Computed values

HSE predicts that substitutional Co on the Hf site in ordered Hf0.5Zr0.5O2 (Pc, #7) (ordered alloy, lowest-energy configuration for each charge state) (remark: the supercell may bias an open shell's anisotropy; not checked against measurements) has a strain derivative of the defect formation energy, dE_f/dε, for biaxial tension in the (001) plane, q = -1, EF at the VBM of 32 meV/% and a formation energy change per unit tensile strain under [100] uniaxial stress, q = -1, EF at the valence band maximum of 3 meV/%.
LAK + defect scattering theory gives interstitial Si in Zr2Si (I4/mcm) (remark: not checked against measurements) a Δρ0,avg/c in the dilute limit of 36.2 μΩ cm per at.%.